DFT results

We ran PBEsol+DMFT on VSe2 (P6_3mc) and found that its calculated VBM–CBM gap is 0.00 eV. When CsMgSbBr6 (P312) is calculated with DFT (LDA), the mean electronic dielectric constant ε∞ is 3.436, the long-wavelength refractive index n∞ averaged over polarisation directions is 1.854 and the refractive index difference ne − no is -0.224.